## CoCu2Pd3Sn6 [P-3m1, No. 164]
r²SCAN results
volume per atom: 19.0 Å³ per atom